r²SCAN run on Ba8IrPt2In (P2/m) finished: total ms (with SOC) = 0.63 μB per formula unit